{"compound": "Cu₂O₅Sr₃ (010) surface", "space_group": "Immm", "system": "t_film = 7.8 Å", "method": "GAM", "ionization potential (IP) [eV]": 3.75}
{"compound": "ordered In₀.₇₅Ga₀.₂₅Se₀.₇₅S₀.₂₅", "system": "zinc-for-gallium substitution (ZnGa) (next to 1 In, 1 S and 2 Se) in a sheet, 1/4 substitution", "method": "r2SCAN meta-GGA", "ionization potential (IP) [eV]": 5.98}
{"compound": "NiO₅Ti₂ (001) surface", "space_group": "Cmcm", "system": "t_film = 9.8 Å", "method": "HISS", "ionization potential (IP) [eV]": 7.19}
{"compound": "K2HgCl4", "space_group": "C2/m", "system": "(001) surface, 6.9 Å film", "method": "DFT (PBEsol)", "ionization potential (IP) [eV]": 5.94}
{"compound": "Hf₂PtSe₄Te₂", "space_group": "Cm", "system": "nanosheet, 1-layer", "method": "r²SCAN+D3(BJ)", "remark": "doubtful", "ionization potential (IP) [eV]": 4.99}
{"compound": "Pb3SSeTe", "space_group": "C2/m", "system": "(100) surface, 13.0 Å film", "method": "HISS", "ionization potential (IP) [eV]": 4.85}
{"compound": "Bi₄Sb₂SeTe₈", "space_group": "Cm", "system": "nanosheet, 2-layer slab", "method": "BEEF-vdW", "remark": "doubtful", "ionization potential (IP) [eV]": 5.38}
{"compound": "AgAlO2", "system": "(100) film, about 11 Å thick", "method": "DFT (PBEsol)", "ionization potential (IP) [eV]": 5.44}
{"compound": "MoPt₂Se₈V", "space_group": "P2", "system": "nanosheet, 1-layer", "method": "r²SCAN+rVV10", "remark": "doubtful", "ionization potential (IP) [eV]": 5.17}
{"compound": "BrH₂Lu", "system": "neutral missing bromine atom (VBr) in a sheet, supercell size: 32 atoms", "method": "DFT (PBEsol)", "ionization potential (IP) [eV]": 3.82}
{"compound": "potassium hexafluoroarsenate (KAsF₆)", "space_group": "C2/m", "system": "(001)-oriented surface, t_film = 12.6 Å", "method": "HSE12", "ionization potential (IP) [eV]": 11.81}
{"compound": "MnSb2O6", "space_group": "P-31m", "system": "(11-20) surface, 5.2 Å film", "method": "HSE12s", "remark": "doubtful: the cell's symmetry or starting geometry may have kept it from a lower structure", "ionization potential (IP) [eV]": 6.75}
{"compound": "ordered Ga₀.₇₅Al₀.₂₅As₀.₇₅Sb₀.₂₅ (11-20) surface", "space_group": "R3m", "system": "t_film = 10.2 Å", "method": "HSEsol", "ionization potential (IP) [eV]": 5.27}
{"compound": "ordered Hg₀.₆Zn₀.₄Te (100) surface", "space_group": "C2", "system": "t_film = 15.0 Å", "method": "r2SCAN meta-GGA", "ionization potential (IP) [eV]": 5.49}
{"compound": "CsRb4Br5", "space_group": "Immm", "system": "(010) surface, 10.4 Å film", "method": "SCAN+rVV10", "ionization potential (IP) [eV]": 6.04}
{"compound": "HfS", "space_group": "I41md", "system": "(110) surface, 11.9 Å film", "method": "HSEsol", "ionization potential (IP) [eV]": 2.96}
{"compound": "BHf₃Se₃ (010) surface", "space_group": "P2₁/m", "system": "t_film = 7.1 Å", "method": "HSE06 hybrid DFT", "ionization potential (IP) [eV]": 4.33}
{"compound": "ordered Rb₀.₈K₀.₂F (100) surface", "space_group": "I4/mmm", "system": "t_film = 3.9 Å", "method": "DFT (PBEsol)", "ionization potential (IP) [eV]": 5.66}
{"compound": "strontium nitride hydride (Sr₂NH)", "space_group": "R-3m", "system": "(10-10)-oriented surface, t_film = 5.4 Å", "method": "HSE06 hybrid DFT", "ionization potential (IP) [eV]": 2.47}
{"compound": "lutetium scandate (LuScO₃)", "space_group": "Pnma", "system": "(100)-oriented surface, t_film = 11.3 Å", "method": "DFT (PBEsol)", "ionization potential (IP) [eV]": 5.92}
{"compound": "Mo2S3Se", "space_group": "Pmc21", "system": "sheet, 4 layers", "method": "r²SCAN+D3(BJ)-ATM", "remark": "doubtful", "ionization potential (IP) [eV]": 5.93}
{"compound": "ordered Cd₀.₂Hg₀.₄Zn₀.₄Se (11-20) surface", "space_group": "R3m", "system": "t_film = 8.4 Å", "method": "HISS", "ionization potential (IP) [eV]": 6.39}
{"compound": "Ag₂BGaO₄ (100) surface", "space_group": "I-4", "system": "t_film = 9.7 Å", "method": "HSE03", "ionization potential (IP) [eV]": 5.85}
{"compound": "ordered Cd₀.₅Hg₀.₅Te (001) surface", "space_group": "Pnma", "system": "t_film = 6.0 Å", "method": "HSE06 hybrid DFT", "ionization potential (IP) [eV]": 4.99}